First-principles data

Al3NiRu (I4mm), (110) face, t_film = 6.5 Å by DFT (PBE) -> DOS within ~0.2 eV of EF 0.457 states/eV per atom
VTiTe4 (P2/m) by r²SCAN+D3(BJ) -> DOS within ~0.2 eV of EF 0.409 states/eV per atom, degree of spin polarisation around EF 46.13 %, highest spin magnetic moment among all atomic sites 1.693 μ_B
NiFe, (001) film, about 9 Å thick ({10-10} on the underlying hexagonal axes) by DFT (r2SCAN) -> DOS within ~0.2 eV of EF 0.612 states/eV per atom, degree of spin polarisation around EF -54.69 %, highest spin magnetic moment among all atomic sites 3.080 μ_B
PbHCl (P63/mmc) by DFT (PBE) (remark: doubtful) -> DOS within ~0.2 eV of EF 0.090 states/eV per atom
orthorhombic tungsten ditelluride, nanosheet, 1L by optB86b-vdW -> DOS within ~0.2 eV of EF 0.172 states/eV per atom
Fe6Mn (C2/m), (100) face, t_film = 10.1 Å by DFT (PBEsol) (remark: doubtful) -> DOS within ~0.2 eV of EF 1.340 states/eV per atom, degree of spin polarisation around EF -13.36 %, highest spin magnetic moment among all atomic sites 2.493 μ_B
zinc tin nitride (P-6m2), (11-20) face, t_film = 3.6 Å by DFT (LDA) -> DOS within ~0.2 eV of EF 0.205 states/eV per atom
face-centered cubic nickel by DFT (PBEsol) -> DOS within ~0.2 eV of EF 1.648 states/eV per atom, average electron speed at the Fermi level 2.857 10⁵ m/s, degree of spin polarisation around EF -79.51 %, highest spin magnetic moment among all atomic sites 0.628 μ_B [experiment: ordered moment 0.6 μB (fcc, for Ni, 0 K, neutron diffraction)]
ordered W0.5Mo0.5Si2 (Imma), (110) face, t_film = 7.8 Å by DFT (PBEsol) -> DOS within ~0.2 eV of EF 0.438 states/eV per atom
TiSi (Cmmm), (010) surface, 16.5 Å film by DFT (PBE) -> DOS within ~0.2 eV of EF 0.638 states/eV per atom
GaLi2PTe, thin (110)-oriented layer, thickness ≈ 10 Å, indices referred to the ordered cell by DFT (PBE) -> DOS within ~0.2 eV of EF 0.244 states/eV per atom
Ni6Co (C2/m) by DFT (LDA) -> DOS within ~0.2 eV of EF 1.369 states/eV per atom, degree of spin polarisation around EF -75.21 %, highest spin magnetic moment among all atomic sites 1.671 μ_B
BiSbTe3 (Immm) by DFT (PBE) -> DOS within ~0.2 eV of EF 0.691 states/eV per atom
CuMgSe2 (Pmn21), (100) face, t_film = 6.0 Å by DFT (PBEsol) -> DOS within ~0.2 eV of EF 0.720 states/eV per atom
TaVTe4 (P2/m), nanosheet, 1L by PBE+D3(BJ) -> DOS within ~0.2 eV of EF 0.507 states/eV per atom, degree of spin polarisation around EF 7.97 %, highest spin magnetic moment among all atomic sites 1.308 μ_B
AuSbTe2 (R3m), (11-20) face, t_film = 8.3 Å by SCAN -> DOS within ~0.2 eV of EF 0.547 states/eV per atom
VTiO4 (Cmmm), (100) face, t_film = 6.4 Å by DFT (PBEsol) (remark: doubtful) -> DOS within ~0.2 eV of EF 0.225 states/eV per atom, degree of spin polarisation around EF 93.93 %
iron (Fm-3m), (111) face, t_film = 5.9 Å by DFT (PBE) (remark: doubtful) -> DOS within ~0.2 eV of EF 1.644 states/eV per atom
beta-tin-type indium antimonide (I-4m2) by PBEsol+D3(BJ) -> DOS within ~0.2 eV of EF 0.407 states/eV per atom, average electron speed at the Fermi level 12.07 10⁵ m/s
ZrTi2N3 (P-3m1), (10-10) surface, 10.7 Å film by DFT (PBE) -> DOS within ~0.2 eV of EF 0.495 states/eV per atom
Ag2Li (P-3m1) by PBE+D3 -> DOS within ~0.2 eV of EF 0.274 states/eV per atom, average electron speed at the Fermi level 11.13 10⁵ m/s
ordered Sn0.5Ge0.5 (Fmmm), (100) face, t_film = 8.2 Å by MS2 (remark: doubtful) -> DOS within ~0.2 eV of EF 0.515 states/eV per atom
4Hb-TaSe2 (P63/mmc), sheet, 2 layers by rev-vdW-DF2 -> DOS within ~0.2 eV of EF 0.692 states/eV per atom
TiSiGe (P2/c), (001) face, t_film = 6.0 Å by DFT (PBE) -> DOS within ~0.2 eV of EF 0.688 states/eV per atom
orthorhombic SnAg3, (100) face, t_film = 4.8 Å by DFT (PBEsol) -> DOS within ~0.2 eV of EF 0.466 states/eV per atom
D023 titanium trialuminide (I4/mmm), (100) face, t_film = 5.8 Å by DFT (r2SCAN) -> DOS within ~0.2 eV of EF 0.575 states/eV per atom
Mn3Fe4 (R-3m) by DFT (r2SCAN) -> DOS within ~0.2 eV of EF 0.879 states/eV per atom, degree of spin polarisation around EF 53.47 %, highest spin magnetic moment among all atomic sites 2.281 μ_B
FeB-type manganese monoboride (Pnma), (001) face, t_film = 8.2 Å by revPBE -> DOS within ~0.2 eV of EF 0.634 states/eV per atom, degree of spin polarisation around EF 31.51 %, highest spin magnetic moment among all atomic sites 2.361 μ_B
Al3Cu (R-3m), (010) face, t_film = 7.0 Å by DFT (PBEsol) (remark: doubtful) -> DOS within ~0.2 eV of EF 0.358 states/eV per atom
SnHfSe2Te2 (Pm) by PBE+D3(BJ) -> DOS within ~0.2 eV of EF 0.275 states/eV per atom
hafnium, thin (10-10)-oriented layer, approximately 11 Å thick, with Sc on the outermost Hf sites by DFT (PBEsol) -> DOS within ~0.2 eV of EF 1.115 states/eV per atom
C14 HfAl2 (P63/mmc), (10-10) surface, 4.5 Å film by DFT (PBEsol) -> DOS within ~0.2 eV of EF 0.811 states/eV per atom